Calculations on orthorhombic caesium lead bromide (uniaxial [001] strain of +1%) with r2SCAN yield a d_max from Pb to its first coordination shell of 3.248 Å and a mean lateral strain ε_lat of -0.271 %. With r2SCAN, we obtain for Ni4Au2CuAgPb8 (space group C2/m) (pressure: 3 GPa) a d_max from Pb to its first coordination shell of 2.888 Å and a relative change in volume ΔV/V0 of -3.428 %. With HSE06+D3, we obtain for beta-plumbous oxide a d_max from Pb to its first coordination shell of 2.463 Å. With HSE06, we obtain for Pb3O4 (space group Pbam) a d_max from Pb to its first coordination shell of 3.204 Å.